Computed values

Crystal & Symmetry & Theory & Formation energy [eV per atom] \\
\hline
Ga$_3$ZnZr$_2$ & Fmmm, No. 69 & DFT-r2SCAN & -0.6 \\
RhTi$_3$C & Imma, No. 74 & DFT-r2SCAN & -0.8 \\
Ca2La5Si2 & Cmce & DFT-r2SCAN & -0.3 \\
Mg$_{24}$Tm$_5$ & I$\bar{4}$3m, No. 217 & DFT-r2SCAN & 0.0 \\
Ce2BiSbTe2 & P-4m2, No. 115 & r2SCAN+rVV10 & -1.4 \\
Mg4NiAu2 & R-3m & DFT-r2SCAN & -0.4 \\
HfNi4Ru & F-43m & DFT-r2SCAN & -0.3 \\
TiCs$_2$TeS$_2$ & Cmcm, No. 63 & r2SCAN+rVV10 & -1.5 \\